When ZrCl4 on Ru(0001)-(1×1)-H with H in fcc hollow sites (coverage 0.99 per nm², intact) is calculated with vdW-DF2 (remark: not checked against measurements), the binding energy to the surface (negative if bound) is -0.42 eV.
When the gas-phase dissociative ionization e⁻ + HfPhCl3 → HfPhCl2⁺ (rearranged) + Cl + 2 e⁻ is calculated with B2GP-PLYP-D3(BJ)//ωB97X-D3(BJ) (remark: not checked against measurements), the thermochemical onset at 0 K is 12.02 eV.
We ran rev-vdW-DF2 on solid Ir(C7H9O2)3 (C7H9O2 has SMILES CC(=O)C1=C([O-])CCC1) (molecular crystal, space group P21/c, 4 formula units per primitive cell, hypothetical packing copied from the Al analogue) (remark: this method missed its lab check on differences between like compounds; this functional's sublimation energies depend on the pseudopotentials) and found that its static-lattice sublimation energy is 188.4 kJ/mol, its estimated sublimation enthalpy ΔH_sub at 298 K (static ΔE_sub − 2RT) is 183.4 kJ/mol, its E_coh (relative to isolated molecules at the in-crystal geometry) is 195.0 kJ/mol and its negative of the intramolecular strain energy in the crystal is -6.6 kJ/mol.
When the reaction IrCl3* + Si* → IrCl2* + SiCl* on Ir(111) is calculated with RPBE//rev-vdW-DF2 (remark: this method puts whole depositions too far uphill; a bond is so stretched that an adsorbate may be little more than its pieces), the reaction energy relative to isolated adsorbed species, without coadsorbate interactions is -1.17 eV.
When the reaction [C5H7O2]* + HfCl4 → Cl* + [C5H7O2]HfCl3 at a full inhibitor layer of acetylacetone (enol) (bound by Hacac + NH2* → C5H7O2* + NH3; 3.4 per nm²) on amorphous Si3N4 with 4.3 NH2 and 4.3 NH per nm² (1.16 nm² cell) is calculated with optB88-vdW//r2SCAN+rVV10 (remark: not checked against measurements; its edge-sharing tetrahedra may be unusually reactive; one patch of a glass that a learned potential made; the slab has a lower form), the transition-state level, with the zero of energy at the separated reactants is 1.60 eV, the ΔE‡ (from the adsorbed state) is 3.04 eV, the ΔE_rxn (separated reactants → adsorbed products) is -1.80 eV and the energy of the separated products relative to the separated reactants is -0.31 eV.
We ran GGA-PBEsol on GaN (wurtzite), Y content 4.17% of cation sites (stress-free, one quasi-random Ga46Y2N48 cell, uniform polarization reversal through the layered hexagonal structure) (remark: not checked against measurements) and found that its energy barrier for polarization reversal is 431.1 meV per formula unit and its total energy change on polarization reversal with the dopant configuration frozen is 0.0 meV per formula unit.
When the dissociation of adsorbed AlHCl into adsorbed AlH and Cl on Cu(111) is calculated with RPBE//rev-vdW-DF2, the activation energy from the adsorbed reactant is 0.72 eV.
When an oxygen–magnesium divacancy (V_O–V_Mg) in rock-salt MgO (in its lowest form at each charge) is calculated with DD-r2SCAN (remark: not checked against measurements), the ΔV_rel (q = -2, E_F = E_V) is 6.2 Å^3, the relaxation volume at charge -2, Fermi level at the bottom of the conduction band is -14.5 Å^3, the lowest (most negative or least positive) strain derivative of the formation energy among defect orientations, (001) biaxial tension, charge state -2, Fermi level at the valence band maximum is -115 meV/%, the biaxial strain coefficient of the defect formation energy ((001) plane, tensile positive), highest value over all orientations, charge state -2, Fermi energy at the valence-band edge is -89 meV/%, the strain derivative of the defect formation energy for uniaxial stress along [110] (tensile strain positive), charge state -2, E_F at the VBM, minimum over defect orientations is -54 meV/% and the maximum strain derivative of the defect formation energy over orientations, uniaxial tension along [110], charge state -2, Fermi level at the VBM is -42 meV/%.
We ran r2SCAN with semicore states on an In atom (bonded to 5 O at 2.02 to 2.23 Å) in amorphous In2O3 (defect-free, quenched sample 4) (remark: such values missed their lab check, which had only other elements; a learned potential made the glass) and found that its C_Q(¹¹⁵In) is -243 MHz.
We ran RPBE//r2SCAN+rVV10 on the (2×1)-reconstructed Si0.5Ge0.5(100) surface with every dimer atom capped by a single Cl, after adsorbing 0.8 × 10¹⁴ O atoms/cm² (1.23 nm² cell) (remark: a rebuilt layer, which a real surface needn't reach; one random arrangement of the alloy; r2SCAN+rVV10 missed its lab check on level shifts) and found that its surface-modification-induced change in vacuum level relative to the electrostatic potential at the slab center is 0.00 eV.
When free-standing HfO2(111) (cubic P-43m parent phase, thickness of 4 cation layers) (bare, held to its symmetry) is calculated with r2SCAN on r2SCAN+rVV10 geometries (remark: not checked against measurements), the energy of the parent bulk crystal relative to the bulk monoclinic (P21/c) phase is 176.4 meV per cation.
We ran r2SCAN+rVV10 on cubic rocksalt (B1) AlN with magnesium and vanadium substituting 4.17% and 2.08% of the cations, respectively (stress-free, one quasi-random Al45Mg2VN48 cell) and found that its effective coordination number (ECN) of N is 5.9 and its average length of bonds to N is 2.021 Å.